DFT results

Q: What does r2SCAN with independent particles and HSE06's gap, where absorption reaches 1 per μm give for tetragonal Cu2GaAlTe4 [I-4, no. 82] (gap: HSE06, wavelength: 1550, thickness: 500) (remark: by direct transitions alone, 0.22 eV above the indirect gap)?
A: The photon energy at which absorption reaches 1 per μm is 1.89 eV.

Q: What does r2SCAN with independent particles and HSE06's gap, where absorption reaches 1 per μm give for orthorhombic As4Se3S3 [Pmc2_1, no. 26] (remark: by direct transitions alone, 0.09 eV above the indirect gap)?
A: The photon energy at which absorption reaches 1 per μm is 1.34 eV.

Q: What does r2SCAN+U with independent particles and r2SCAN+U's gap, where absorption reaches 1 per μm give for monoclinic Pb2V3O9 [Cc, no. 9] (gap: own, wavelength: 589, thickness: 100) (remark: 0.78 eV above the gap)?
A: The photon energy at which absorption reaches 1 per μm is 2.30 eV.

Task: estimate the r2SCAN with independent particles and HSE06's gap, where absorption reaches 1 per μm result for orthorhombic CdBeSe2 [Pna2_1, no. 33].
Answer: photon energy at which absorption reaches 1 per μm 2.89 eV

Task: estimate the r2SCAN with independent particles and HSE06's gap, where absorption reaches 1 per μm result for rhombohedral La3YO6 [R-3, no. 148] (gap: HSE06, wavelength: 589, thickness: 500) (remark: 0.34 eV above the gap).
Answer: photon energy at which absorption reaches 1 per μm 5.72 eV

Task: estimate the r2SCAN+U with independent particles and HSE06's gap, where absorption reaches 1 per μm result for orthorhombic SrV2O5 [Pmmn, no. 59] (gap: HSE06, wavelength: 319, thickness: 500) (remark: by direct transitions alone, 0.07 eV above the indirect gap).
Answer: photon energy at which absorption reaches 1 per μm 3.36 eV

Task: estimate the r2SCAN with independent particles and HSE06's gap, where absorption reaches 1 per μm result for monoclinic In3GaN4 [Cm, no. 8].
Answer: photon energy at which absorption reaches 1 per μm 1.11 eV

Task: estimate the r2SCAN with independent particles and HSE06's gap, where absorption reaches 1 per μm result for manganese metagermanate ilmenite (remark: by direct transitions alone, 0.56 eV above the indirect gap).
Answer: photon energy at which absorption reaches 1 per μm 4.06 eV

Q: What does r2SCAN with independent particles and HSE06's gap, where absorption reaches 1 per μm give for monoclinic rubidium lanthanum tungstate [C2/m, no. 12]?
A: The photon energy at which absorption reaches 1 per μm is 5.34 eV.

Task: estimate the r2SCAN with independent particles and HSE06's gap, where absorption reaches 1 per μm result for wurtzite-derived magnesium germanium nitride.
Answer: photon energy at which absorption reaches 1 per μm 4.25 eV

Task: estimate the r2SCAN with independent particles and HSE06's gap, where absorption reaches 1 per μm result for ilmenite magnesium metastannate (gap: HSE06, wavelength: 589, thickness: 500) (remark: by direct transitions alone, 0.22 eV above the indirect gap).
Answer: photon energy at which absorption reaches 1 per μm 4.74 eV

Q: What does r2SCAN+U with independent particles and HSE06's gap, where absorption reaches 1 per μm give for trigonal K3V3O8 [P-3m1, no. 164] (gap: HSE06, wavelength: 589, thickness: 500)?
A: The photon energy at which absorption reaches 1 per μm is 2.92 eV.

Q: What does r2SCAN with independent particles and HSE06's gap, where absorption reaches 1 per μm give for argutite (germanium dioxide) (remark: 0.83 eV above the gap)?
A: The photon energy at which absorption reaches 1 per μm is 4.57 eV.

Q: What does r2SCAN with independent particles and HSE06's gap, where absorption reaches 1 per μm give for monoclinic Cu2MgSiTe3S [Cm, no. 8] (remark: by direct transitions alone, 0.17 eV above the indirect gap)?
A: The photon energy at which absorption reaches 1 per μm is 1.89 eV.

Task: estimate the r2SCAN with independent particles and HSE06's gap, where absorption reaches 1 per μm result for orthorhombic perovskite lanthanum gallate (remark: by direct transitions alone, 0.16 eV above the indirect gap).
Answer: photon energy at which absorption reaches 1 per μm 5.61 eV

Task: estimate the r2SCAN with independent particles and HSE06's gap, where absorption reaches 1 per μm result for rock-salt magnesium sulfide [Fm-3m, no. 225] (remark: by direct transitions alone, 1.05 eV above the indirect gap).
Answer: photon energy at which absorption reaches 1 per μm 4.85 eV

Q: What does r2SCAN with independent particles and HSE06's gap, where absorption reaches 1 per μm give for monoclinic TeSe5 [C2, no. 5] (remark: by direct transitions alone, 0.05 eV above the indirect gap)?
A: The photon energy at which absorption reaches 1 per μm is 1.06 eV.

Q: What does r2SCAN with independent particles and HSE06's gap, where absorption reaches 1 per μm give for calcium-ferrite-type CaGa2O4 (gap: HSE06, wavelength: 589, thickness: 500) (remark: by direct transitions alone, 0.17 eV above the indirect gap)?
A: The photon energy at which absorption reaches 1 per μm is 5.50 eV.

Task: estimate the r2SCAN with independent particles and HSE06's gap, where absorption reaches 1 per μm result for triclinic Ca4TiSn3Si4O20 [P-1, no. 2] (gap: HSE06, wavelength: 589, thickness: 500) (remark: 0.32 eV above the gap).
Answer: photon energy at which absorption reaches 1 per μm 5.52 eV

Task: estimate the r2SCAN with independent particles and HSE06's gap, where absorption reaches 1 per μm result for monoclinic PbTi2O6 [C2/m, no. 12] (remark: by direct transitions alone, 0.48 eV above the indirect gap).
Answer: photon energy at which absorption reaches 1 per μm 2.84 eV

Q: What does r2SCAN with independent particles and HSE06's gap, where absorption reaches 1 per μm give for Ba3MgTaNbO9 [P3m1] (gap: HSE06, wavelength: 589, thickness: 500) (remark: by direct transitions alone, 0.36 eV above the indirect gap)?
A: The photon energy at which absorption reaches 1 per μm is 4.88 eV.

Task: estimate the r2SCAN with independent particles and HSEsol's gap, where absorption reaches 1 per μm result for monoclinic CuGaTeS [Cc, no. 9] (gap: own, wavelength: 1000, thickness: 500).
Answer: photon energy at which absorption reaches 1 per μm 1.90 eV

Q: What does r2SCAN with independent particles and HSE06's gap, where absorption reaches 1 per μm give for SiSe [Pnma] (remark: by direct transitions alone, 1.07 eV above the indirect gap)?
A: The photon energy at which absorption reaches 1 per μm is 1.54 eV.

Task: estimate the r2SCAN+U with independent particles and r2SCAN+U's gap, where absorption reaches 1 per μm result for tetragonal gadolinium cuprate [I4/mmm, no. 139] (remark: by direct transitions alone, 0.88 eV above the indirect gap).
Answer: photon energy at which absorption reaches 1 per μm 1.84 eV

Task: estimate the r2SCAN with independent particles and HSE06's gap, where absorption reaches 1 per μm result for Bi2MoO6 [Pca21] (gap: HSE06, wavelength: 589, thickness: 500) (remark: 0.34 eV above the gap).
Answer: photon energy at which absorption reaches 1 per μm 3.64 eV

Task: estimate the r2SCAN with independent particles and HSE06's gap, where absorption reaches 1 per μm result for orthorhombic La3GaSe6 [Cmc2_1, no. 36].
Answer: photon energy at which absorption reaches 1 per μm 2.72 eV

Task: estimate the r2SCAN with independent particles and HSE06's gap, where absorption reaches 1 per μm result for pseudowollastonite-type SrGeO3 [C2/c] (remark: by direct transitions alone, 0.25 eV above the indirect gap).
Answer: photon energy at which absorption reaches 1 per μm 5.57 eV

Q: What does r2SCAN with independent particles and r2SCANh's gap, where absorption reaches 1 per μm give for tetragonal Hg2GeSe4 [I-4, no. 82] (gap: own, wavelength: 589, thickness: 500)?
A: The photon energy at which absorption reaches 1 per μm is 1.37 eV.

Q: What does r2SCAN with independent particles and r2SCANh's gap, where absorption reaches 1 per μm give for hexagonal zinc metatitanate (gap: own, wavelength: 589, thickness: 500) (remark: by direct transitions alone, 0.12 eV above the indirect gap)?
A: The photon energy at which absorption reaches 1 per μm is 4.58 eV.

Q: What does r2SCAN with independent particles and HSE06's gap, where absorption reaches 1 per μm give for rhombohedral CaHf(BO3)2 [R-3, no. 148]?
A: The photon energy at which absorption reaches 1 per μm is 7.03 eV.

Task: estimate the r2SCAN+U with independent particles and HSE06's gap, where absorption reaches 1 per μm result for trigonal TbCrTeO6 [P-31c, no. 163] (gap: HSE06, wavelength: 193, thickness: 500) (remark: by direct transitions alone, 0.30 eV above the indirect gap).
Answer: photon energy at which absorption reaches 1 per μm 4.78 eV

Q: What does r2SCAN with independent particles and HSE06's gap, where absorption reaches 1 per μm give for MgTiN2 [R-3m] (remark: by direct transitions alone, 1.28 eV above the indirect gap)?
A: The photon energy at which absorption reaches 1 per μm is 2.59 eV.